DFT results

| compound | symmetry | system | method | remark | result |
|---|---|---|---|---|---|
| tetragonal RbAgF3 | #140 | on the lattice of CsAgF3 | GGA-PBE | - | mean density of states in a window of roughly ±0.2 eV centred on EF 0.227 states/eV per atom |
| hexagonal MoVS4 | #187 | -0.5% biaxial strain in the (0001) plane | LDA | - | mean density of states in a window of roughly ±0.2 eV centred on EF 0.506 states/eV per atom; largest single-site spin moment (m_max) 0.000 μB |
| monoclinic CoPt2NiSi4 | #6 | +4.5% biaxial strain in the (001) plane | GGA-PBE | - | mean density of states in a window of roughly ±0.2 eV centred on EF 0.335 states/eV per atom; strain energy 45.88 meV atom⁻¹; average in-plane normal stress (+ tensile, − compressive) 10.76 GPa |
| tetragonal VO2 | #136 | on the lattice of SnO2 | WC | - | mean density of states in a window of roughly ±0.2 eV centred on EF 1.051 states/eV per atom; spin polarization near EF 100 %; largest single-site spin moment (m_max) 1.133 μB |
| rhombohedral LiCu | #166 | - | PBE+D3 | - | mean density of states in a window of roughly ±0.2 eV centred on EF 0.327 states/eV per atom |
| HfZrN2 | Pmmn | - | GGA-PBE | - | mean density of states in a window of roughly ±0.2 eV centred on EF 0.266 states/eV per atom |
| tetragonal W4N3 | #139 | on the lattice of Nb4N3 | GGA-PBE | - | mean density of states in a window of roughly ±0.2 eV centred on EF 0.850 states/eV per atom |
| orthorhombic MoAg | #65 | +1% biaxial strain in the (100) plane | r²SCAN | - | mean density of states in a window of roughly ±0.2 eV centred on EF 0.683 states/eV per atom; average electron speed at the Fermi level 5.704 10⁵ m/s; strain energy 0.327 meV atom⁻¹; average in-plane normal stress (+ tensile, − compressive) 0.455 GPa |
| tetragonal Ti4CN | #119 | +2% uniaxial strain along [100] | LDA | - | mean density of states in a window of roughly ±0.2 eV centred on EF 0.538 states/eV per atom; strain energy 5.771 meV atom⁻¹; uniaxial stress (+ tensile, − compressive) 7.106 GPa |
| SrNbSbS6 | P312 | -3% uniaxial strain along [0001] | GGA-PBEsol | doubtful | mean density of states in a window of roughly ±0.2 eV centred on EF 0.170 states/eV per atom |
| monoclinic PdNi3Ge2Si2 | #6 | - | r²SCAN | - | mean density of states in a window of roughly ±0.2 eV centred on EF 0.256 states/eV per atom |
| monoclinic Nb2WMo2 | #12 | +1.2% uniaxial strain along [010] | GGA-PBEsol | - | mean density of states in a window of roughly ±0.2 eV centred on EF 0.531 states/eV per atom; strain energy 1.542 meV atom⁻¹; uniaxial stress (+ tensile, − compressive) 2.852 GPa |
| MgCu2VO4 | P-6m2 | -1.5% biaxial strain in the (0001) plane | GGA-PBE | doubtful | mean density of states in a window of roughly ±0.2 eV centred on EF 0.191 states/eV per atom; average in-plane normal stress (+ tensile, − compressive) -4.031 GPa |
| NiAs-type ScTe | P63/mmc | +2% biaxial strain in the (0001) plane | AM05 | - | mean density of states in a window of roughly ±0.2 eV centred on EF 0.759 states/eV per atom; strain energy 3.844 meV atom⁻¹; average in-plane normal stress (+ tensile, − compressive) 1.134 GPa |
| CuTe | - | 2D sheet | GGA-PBEsol | - | mean density of states in a window of roughly ±0.2 eV centred on EF 0.319 states/eV per atom |
| hexagonal TaNbN2 | #187 | +2% biaxial strain in the (0001) plane | GGA-PBEsol | - | mean density of states in a window of roughly ±0.2 eV centred on EF 0.215 states/eV per atom; average electron speed at the Fermi level 4.660 10⁵ m/s |